{"formula": "amorphous indium-gallium oxide (2:1 In:Ga)", "case": "Ga atom (bonded to 5 O; 3.60 Å from the defect) at an O vacancy (charge 0; the missing O was bonded to 2 In and 2 Ga; nearest metals Ga at 1.6 Å, Ga at 1.7 Å, In at 2.6 Å, In at 2.8 Å and Ga at 3.4 Å)", "xc": "DFT-r2SCAN", "remark": "such values missed their lab check; a learned potential made the glass; includes a lasting rearrangement of the glass", "quadrupole coupling C_Q of ⁷¹Ga [MHz]": 14.7, "field-gradient asymmetry η": 0.69}
{"formula": "cyclo[CH(SiI)CHCHCHCH]* on Si-terminated HfSi(210) (b < c < a setting)", "xc": "rev-vdW-DF2", "remark": "this method missed its lab check; some starts fell apart, so it may be short-lived", "formation energy (against HI(g), SiH4(g), CH4(g) and H2(g)) [eV]": 3.17}
{"formula": "amorphous mixed oxide of indium, gallium and zinc in the atomic proportions 5:1:3", "case": "In atom (neighbours O at 2.12, 2.18, 2.19, 2.22, 2.29 and 2.54 Å; nearest metal Zn at 3.01 Å; 6.35 Å from the defect) at an O vacancy holding one H (charge 0; as H on metal; the missing O was bonded to 1 Ga and 2 Zn; nearest metals Zn at 1.6 Å, Zn at 2.0 Å, Ga at 2.3 Å, In at 3.1 Å and Ga at 3.4 Å)", "xc": "LAK on r²SCAN geometries", "remark": "not checked against measurements; a learned potential made the glass; it may ionize in a larger cell; the isotropic part lacks core polarization; this form is never the stable one in HSE06", "isotropic ¹¹⁵In hyperfine coupling [MHz]": 84.0, "principal ¹¹⁵In hyperfine value (smallest in size) [MHz]": 81.0, "principal ¹¹⁵In hyperfine value (middle in size) [MHz]": 82.0, "principal ¹¹⁵In hyperfine value (largest in size) [MHz]": 88.0}
{"formula": "Zn₂SiO₄ in non-crystalline form", "case": "reaction Si-O + NH3 → Si-NH2 + H-O of one molecule with one Si-O bond, one 1.65 Å bond screened for low product energy, nearest neighbours 4 O for the attacked Si and 1 Si plus 2 Zn for the leaving O, whose remaining bonds lie 119° and 123° from this one", "xc": "transition-state theory on r²SCAN+rVV10", "remark": "not checked against measurements; a learned potential made the glass; other bonds change too; includes the molecule's move from another atom, where it may react more easily; rough, as the saddle's unstable mode wasn't resolved; no tunnelling or back reaction", "log10 of the prefactor in s⁻¹ (including the zero-point term, 25 °C)": 14.0, "log10 of the prefactor in s⁻¹ (including the zero-point term, 400 °C)": 13.5, "log10 of the prefactor in s⁻¹ (including the zero-point term, 900 °C)": 13.4}
{"formula": "bond-breaking step MoO₂I₂* → MoOI₂* + O* on oxygen-precovered molybdenum (321), 10.8 O nm⁻²", "case": "A = 1.11 nm²", "xc": "harmonic transition-state theory on rev-vdW-DF2", "remark": "this method missed its lab check on clean surfaces' barriers; the barrier may be far too high, as the path may not begin at the reactant's lowest pose; the saddle has no imaginary mode on a rigid slab; the layer rearranges into a higher form than its reference, and a lower one may exist; may be too fast, as any rise to the separated fragments isn't counted", "log10 of the reaction probability per collision from the gas (300 °C, if the layer doesn't block it)": 0.0}
{"formula": "Ni₂Si", "sg": "Pnma, #62", "case": "Rh in solid solution, element-rich limits at μ_i = μ_i(pure element) or where a vacancy formation energy reaches zero, other compounds neglected", "xc": "PBEsol on r²SCAN geometries", "remark": "not checked against measurements", "equilibrium activation energy of diffusion as an interstitial, from its most stable site (Ni-rich) [eV]": 4.74, "equilibrium activation energy of diffusion as an interstitial, from its most stable site (Si-rich) [eV]": 5.68}
{"formula": "AlN", "case": "Sc–Zr defect pair (Sc_{Al}–Zr_{Al}), charge 0, spin 1/2, about C1 symmetry, nucleus: Al with 4 N at 1.86 to 1.91 Å, 3.08 Å from the atom with the most spin", "xc": "DFT-HSE06", "remark": "the isotropic part lacks core polarization", "isotropic ²⁷Al hyperfine coupling a [MHz]": -3.09, "axial ²⁷Al hyperfine coupling b (A∥ = a + 2b) [MHz]": 4.00}
{"formula": "B-Nb₂O₅", "sg": "C2/c, #15", "case": "Gd-on-Nb substitution", "xc": "DFT-HSE06", "remark": "the host's gap is unsure; 4f levels left out", "transition level above valence band (0/-2) [eV]": 1.33, "transition level below conduction band (0/-2) [eV]": 2.75}
{"formula": "Al₀.₂₅Ga₀.₇₅N capped with Si₃N₄ on its polar surfaces", "case": "Al atom (bonded to 4 N at 1.88 to 1.91 Å; 4.5 Å from the defect's centre; 5.8 Å into the Al0.25Ga0.75N from the interface at the metal face (0001) of Al0.25Ga0.75N) at interstitial H (charge +1; 3.9 Å into the Al0.25Ga0.75N from the interface at the metal face (0001) of Al0.25Ga0.75N) in a stack", "xc": "PBEsol ΔSCF on HSE06 geometries", "remark": "atoms' shifts narrowly missed their lab check; one small model of the interface; the frozen core made Al's shifts 12% off in test molecules", "core-level Al 2p binding-energy shift (relative to the same atom without the defect) [eV]": 0.25, "initial-state part of the Al 2p shift (relative to the same atom without the defect) [eV]": 0.24, "final-state (screening) part of the Al 2p shift (relative to the same atom without the defect) [eV]": 0.01}
{"formula": "missing O atom near the interface of an Al₂SiO₅ film on GaN(0001)", "case": "d = 1.1 Å into a-Al₂SiO₅ from interface 2 (GaN N face (0001̄) / Al₂SiO₅), site bonded to 2×Al + 1×Si", "xc": "DFT-HSE06", "remark": "one site in one model; a metastable level; a lower structure may be missing; this method missed its lab check", "transition level above valence band of GaN (+2/+1) [eV]": 3.07, "transition level below conduction band of GaN (+2/+1) [eV]": 0.14, "transition level above valence band of amorphous Al2SiO5 (+2/+1) [eV]": 4.00, "transition level below conduction band of amorphous Al2SiO5 (+2/+1) [eV]": 1.71}
{"formula": "HCOOH* dissociation to HCO* + OH* on Ru(101̄5) with 1.8 acac/nm² preadsorbed", "case": "1.69 nm² cell, acac: acetylacetonate", "xc": "r²SCAN+rVV10//rev-vdW-DF2", "remark": "the same calculation in rev-vdW-DF2 missed its lab check on clean surfaces' barriers; any barrier to entering the layer is left out", "energy of the transition state relative to the gas-phase reactant [eV]": -1.41}
{"formula": "α-cristobalite SiO2(101) with 4.9 single silanols per nm²", "case": "reaction O-SnBr3* + NH3 → O-SnBr2(NH2)* + HBr (co-reactant's ligand exchange; following O-H* + SnBr4 → O-SnBr3* + HBr; the grafted Sn is bonded to one O of the surface), 1.63 nm² cell", "xc": "transition-state theory on r²SCAN+rVV10", "remark": "this method missed its lab check on barriers; the products lie above the transition state", "log10 of the rate of crossing the barrier in s⁻¹ (from the gas at 1 Torr, per free site, 300 °C)": 0.0, "log10 of the rate of crossing the barrier in s⁻¹ (from the gas at 1 Torr, per free site, 400 °C)": 0.2, "log10 of the rate constant of crossing the barrier in s⁻¹ (from the adsorbed state, 100 °C)": -5.0, "log10 of the rate constant of crossing the barrier in s⁻¹ (from the adsorbed state, 200 °C)": -1.3, "log10 of the rate constant of crossing the barrier in s⁻¹ (from the adsorbed state, 300 °C)": 1.1, "log10 of the rate constant of crossing the barrier in s⁻¹ (from the adsorbed state, 400 °C)": 2.8}
{"formula": "Te-I", "case": "substitutional As impurity, each chemical potential set to the energy per atom of the pure element", "xc": "DFT-HSE06", "remark": "an unsure finite-size correction; not checked against measurements", "formation energy with Fermi level in mid gap [eV]": 0.39}
{"formula": "beta-Si₃N₄", "case": "Hf–O defect pair (Hf_{Si}–O_{N}), lowest-energy structure taken separately for each charge", "xc": "DFT-HSE06", "remark": "not checked against measurements", "lowest principal value of the elastic dipole (positive if it expands the crystal) (charge +1, Fermi level at the valence band top) [eV]": 9.5, "middle principal value of the elastic dipole (positive if it expands the crystal) (charge +1, Fermi level at the valence band top) [eV]": 18.6, "highest principal value of the elastic dipole (positive if it expands the crystal) (charge +1, Fermi level at the valence band top) [eV]": 21.6}
{"formula": "Cu", "sg": "Fm3̄m, #225", "case": "rhodium atoms randomly occupying copper lattice sites, N_defects/N_sites = 12.0/100", "xc": "r²SCAN on PBEsol geometries", "rough share of the projected density of states at the Fermi level (on Cu) [%]": 60, "rough share of the projected density of states at the Fermi level (on Rh) [%]": 40}
{"formula": "bare Ta(110)", "case": "band of the bend of CH bonded to two C and Ru (mixed with the C-C stretch of CH bonded to two C and Ru; the 4th highest in wavenumber of 6 such; 2 modes per cell) at the reacting site after the step RuCp2 → Ru(C5H5)* + C5H5*, 1.2 nm² cell", "xc": "rev-vdW-DF2", "remark": "not checked against measurements; the product may have lower forms", "infrared intensity (per cell, field normal to the surface) [km/mol]": 0.6}